With LDA, we obtain for SnTaNbO6 (Cm) (remark: doubtful) a reciprocal of the direction-averaged inverse hole effective mass of 2.467 m_0.
Calculations on cubic Y2BaO4 (Fd-3m, no. 227) with PBEsol yield a reciprocal of the direction-averaged inverse hole effective mass of 1.380 m_0, a shear modulus (VRH average) of 34.02 GPa, a VRH Young's modulus of 92.72 GPa, an elastic stiffness constant C11 of 139.9 GPa, an elastic stiffness constant C12 of 99.09 GPa and an elastic stiffness constant C44 of 47.88 GPa. Measurements on Y2BaO4 (orthorhombic, Pnma) find a Young's modulus of 108 GPa.
Calculations on monoclinic CdSrBaB2O6 (Cm, no. 8) with r²SCAN+D3(BJ) (remark: doubtful) yield a reciprocal of the direction-averaged inverse hole effective mass of 1.417 m_0.
With PBEsol, we obtain for monoclinic Ba6SSe3Te2 (C2/m, no. 12) a reciprocal of the direction-averaged inverse hole effective mass of 0.440 m_0, a shear modulus (VRH average) of 21.16 GPa, a VRH Young's modulus of 53.44 GPa, a Hill-averaged Poisson ratio of 0.263 and a longitudinal sound speed in the polycrystalline material of 3.598 km/s.
Calculations on monoclinic CaK2I2Br2 (Cm, no. 8) with r²SCAN+D4 (remark: doubtful) yield a reciprocal of the direction-averaged inverse hole effective mass of 1.643 m_0.
Calculations on monoclinic Al2Cu2Te3Se (C2, no. 5) with SOGGA yield a reciprocal of the direction-averaged inverse hole effective mass of 0.243 m_0.
Calculations on monoclinic TiGa3AlO8 (Cm, no. 8) with PBEsol yield a reciprocal of the direction-averaged inverse hole effective mass of 2.943 m_0, a shear modulus (VRH average) of 79.66 GPa, a VRH Young's modulus of 205.7 GPa, a frequency of the highest optical mode at Γ in the computed cell of 793.1 1/cm, a formation energy referenced to the C2/m phases of Ga4TiO8 and Al4TiO8 of -1.739 meV per atom and a Hill-averaged Poisson ratio of 0.291.
With vdW-DF3-opt2, we obtain for orthorhombic Hg2Li2RbCsS4 (Cmm2, no. 35) (remark: doubtful) a reciprocal of the direction-averaged inverse hole effective mass of 1.325 m_0.
Calculations on Al5P2AsSb2 (R3m) with PBEsol (remark: doubtful: the gap is so narrow that the bands may be inverted) yield a reciprocal of the direction-averaged inverse hole effective mass of 0.272 m_0.
Calculations on triclinic AlInCdSe3Te (P1, no. 1) with r²SCAN+D3(BJ)-ATM yield a reciprocal of the direction-averaged inverse hole effective mass of 0.352 m_0.
With r2SCAN, we obtain for tetragonal MgRb2Cl2Br2 (I4/mmm, no. 139) a reciprocal of the direction-averaged inverse hole effective mass of 1.961 m_0.
Calculations on Cd2Zn2Se3Te (Pm) with LAK yield a reciprocal of the direction-averaged inverse hole effective mass of 0.321 m_0.
Calculations on Ba2AlTaO6 (Fm-3m) with mTASK (remark: doubtful) yield a reciprocal of the direction-averaged inverse hole effective mass of 1.221 m_0.
With SCAN+rVV10, we obtain for rhombohedral InAlLa2O6 (R-3, no. 148) (remark: doubtful) a reciprocal of the direction-averaged inverse hole effective mass of 1.533 m_0.
With TM, we obtain for Ca2LaTaO6 (C2/m) a reciprocal of the direction-averaged inverse hole effective mass of 2.270 m_0.
Calculations on cubic PtYLiSi (F-43m, no. 216) with PBEsol yield a reciprocal of the direction-averaged inverse hole effective mass of 0.294 m_0, a shear modulus (VRH average) of 38.97 GPa, a VRH Young's modulus of 105.2 GPa, an elastic stiffness constant C11 of 167.5 GPa and an elastic stiffness constant C12 of 91.47 GPa.
Calculations on KRbNa2Se2 (P4mm) with TASK (remark: doubtful) yield a reciprocal of the direction-averaged inverse hole effective mass of 1.646 m_0.
With PBEsol, we obtain for trigonal Ti2CN4 (P-3m1, no. 164) a reciprocal of the direction-averaged inverse hole effective mass of 1.004 m_0, a shear modulus (VRH average) of 27.59 GPa, a VRH Young's modulus of 78.85 GPa, an elastic stiffness constant C11 of 218.8 GPa and an elastic stiffness constant C12 of 164.9 GPa.
Calculations on monoclinic Cd3ZnMg2Se3Te3 (Cm, no. 8) with r2SCAN yield a reciprocal of the direction-averaged inverse hole effective mass of 0.296 m_0, a frequency of the highest optical mode at Γ in the computed cell of 242.4 1/cm and a formation energy referenced to the R3m phases of MgCdSeTe and ZnCdSeTe of 0.366 meV per atom.
With PBEsol, we obtain for rhombohedral Ba2PI (R-3m, no. 166) a reciprocal of the direction-averaged inverse hole effective mass of 1.172 m_0, a shear modulus (VRH average) of 15.28 GPa, a VRH Young's modulus of 38.90 GPa, an elastic stiffness constant C11 of 51.72 GPa and an elastic stiffness constant C12 of 16.72 GPa.
Calculations on orthorhombic Ga4PAsSb2 (Amm2, no. 38) with r2SCAN yield a reciprocal of the direction-averaged inverse hole effective mass of 0.086 m_0.
With r2SCAN, we obtain for tetragonal AlInSc2N4 (P4mm, no. 99) a reciprocal of the direction-averaged inverse hole effective mass of 0.618 m_0.
With r²SCAN+D3(BJ), we obtain for monoclinic Te4Sb3AsI4 (Cm, no. 8) a reciprocal of the direction-averaged inverse hole effective mass of 0.657 m_0, a frequency of the highest optical mode at Γ in the computed cell of 195.3 1/cm and a formation energy referenced to the P21/m phases of TeAsI and TeSbI of 1.345 meV per atom.
With r2SCAN, we obtain for Ba2LiAgP2 (C2/m) a reciprocal of the direction-averaged inverse hole effective mass of 0.260 m_0, a frequency of the highest optical mode at Γ in the computed cell of 366.7 1/cm and a formation energy referenced to the P63/mmc phases of BaAgP and BaLiP of -0.572 meV per atom.